When Hf diffusion along the Σ7 (21-30)[0001] symmetric tilt grain boundary in hcp Ru is calculated with r2SCAN (remark: this method missed its lab check; may depend on the cell's width), the activation enthalpy of diffusion in the [0001] direction, including any defect formation enthalpy is 3.82 eV, the activation energy in the easiest direction minus the bulk value is -1.05 eV and the difference between grain-boundary and bulk activation energies plus segregation energy (lowest-barrier direction) is -2.97 eV.